Calculated properties

Compound, Symmetry, Case, Functional, Remark, Lattice thermal conductivity at 200 K [W/(m K)], Lattice thermal conductivity at 400 K [W/(m K)], Lattice thermal conductivity at 600 K [W/(m K)]
ZnInGaO4, "R3m, No. 160", "In-site Rh, ordered model, neutral, 1e20 defects/cm³, averaged over directions", r2SCAN + T-matrix and Boltzmann transport, "this method missed its lab check; the real, disordered material conducts heat much less well", 39.1, 16.2, 10.2
zincblende GaSb, "F-43m, No. 216", "Sb-site O, charge -1, O relaxed off the site, no free-carrier scattering, 1e20 defects/cm³", r2SCAN + T-matrix and Boltzmann transport, this method missed its lab check on dopants that give free carriers; the defect's scattering is probably a little low, 15.7, 10.2, 7.69
4H-SiC, -, "Si-site Pd, 4H polytype, hexagonal (h) Si site, charge +2, no free-carrier scattering, 1e20 defects/cm³, averaged over directions", r2SCAN + T-matrix and Boltzmann transport, this method missed its lab check on dopants that give free carriers; the defect's scattering is probably a little low, 248, 124, 87.1